We ran r2SCAN meta-GGA on copper diselenide in #194 and found that its E<sub>form</sub> is -0.1 eV per atom. In experiments on CuSe2 (phase not stated), the formation enthalpy is -0.149 eV/atom (298 K).
We ran r2SCAN meta-GGA on CaW2B6 in Immm and found that its volume per atom is 10 A^3/atom.
When Ca<sub>2</sub>MnN<sub>3</sub> in #2 is calculated with r2SCAN meta-GGA, the elastic constant C<sub>45</sub> is -3.9 GPa, the elastic constant C<sub>46</sub> is -4.0 GPa and the elastic constant C<sub>56</sub> is -10.5 GPa.
We ran r2SCAN+rVV10 on Tl<sub>2</sub>TeSe<sub>4</sub> in #12 and found that its centroid of the occupied Te 5p PDOS (E<sub>VBM</sub> = 0) is -3.12 eV, its Se 4p electron count per atom (filled states) is 4.3 and its centroid of the occupied Se 4p PDOS (E<sub>VBM</sub> = 0) is -2.95 eV.
When Pd<sub>2</sub>As in #36 is calculated with r2SCAN meta-GGA, the ratio of absorption cross-section to particle volume for a small sphere suspended in water at wavelengths of 400 to 700 nm is 18 μm²/μm³ and the ratio of absorption cross-section to particle volume for a small sphere suspended in water at wavelengths of 700 to 1350 nm is 4.4 μm²/μm³.
We ran r2SCAN meta-GGA on Ag<sub>5</sub>Ga<sub>2</sub> in #15 and found that its Im ε<sub>inter</sub> at ħω = 0.5 eV is 109, its Im ε<sub>inter</sub> at ħω = 0.75 eV is 72, its Im ε<sub>inter</sub> at ħω = 1 eV is 42, its Im ε<sub>inter</sub> at ħω = 1.25 eV is 28, its Im ε<sub>inter</sub> at ħω = 1.5 eV is 23 and its Im ε<sub>inter</sub> at ħω = 2 eV is 15.
We ran r2SCAN meta-GGA on Ba<sub>16</sub>Nb<sub>5</sub>N<sub>19</sub> in #2 and found that its K<sub>0</sub> is 61 GPa.
When NbMnCoAl in F-43m is calculated with HSE06 hybrid DFT, the theoretical bandgap energy is 1.2 eV.
When xonotlite (Ca<sub>6</sub>Si<sub>6</sub>O<sub>17</sub>(OH)<sub>2</sub>) in #2 is calculated with r2SCAN meta-GGA, the minimum hydrogen–oxygen bond distance d<sub>min</sub> is 0.96 Å, the minimum silicon–oxygen bond distance d<sub>min</sub> is 1.59 Å and the minimum calcium–oxygen bond distance d<sub>min</sub> is 2.32 Å.
We ran r2SCAN + spin-orbit coupling on VCoGa in #189 and found that its magnetocrystalline anisotropy K is 0.17 MJ/m³ and its magneto-crystalline anisotropy energy E<sub>MCA</sub> is 0.029 meV per magnetic atom.
We ran r2SCAN meta-GGA on Li<sub>2</sub>UZr<sub>2</sub>Se<sub>6</sub> in #12 and found that its volume per atom is 24 A^3/atom.
We ran r2SCAN meta-GGA on Ti<sub>10</sub>Ga<sub>3</sub>Sb<sub>3</sub> in #189 and found that its R(450 nm) is 41 %, its R(550 nm) is 52 %, its R(633 nm) is 57 % and its R(650 nm) is 56 %.
When Sr<sub>5</sub>Se<sub>7</sub> in #2 is calculated with r2SCAN+rVV10 shifted to the HSE06 gap, the theoretical absorption onset relative to the band gap is 0.13 eV, the E<sub>onset</sub> (direct absorption, α = 10/μm) is 2.94 eV, the coefficient of direct absorption for 589 nm light is 0.00 per μm and the theoretical maximum power conversion efficiency of a 0.5 μm thick solar cell from direct absorption is 9.7 %.
When C<sub>18</sub>H<sub>16</sub>O<sub>5</sub>S in #2 is calculated with r2SCAN meta-GGA, the electronic band gap at the r2SCAN level without SOC is 2.44 eV.
We ran r2SCAN meta-GGA on Ni<sub>3</sub>Cu<sub>2</sub>Al<sub>2</sub> in #12 and found that its Im ε<sub>inter</sub> at ħω = 0.5 eV is 72, its Im ε<sub>inter</sub> at ħω = 0.75 eV is 41, its Im ε<sub>inter</sub> at ħω = 1 eV is 35, its Im ε<sub>inter</sub> at ħω = 1.25 eV is 30, its Im ε<sub>inter</sub> at ħω = 1.5 eV is 23 and its Im ε<sub>inter</sub> at ħω = 2 eV is 15.
We ran HSE06 hybrid DFT on Cr2ZrO8 in Pmn21 and found that its theoretical minimum vertical gap between the valence and conduction bands is 3.70 eV and its theoretical band gap with SOC is 3.59 eV.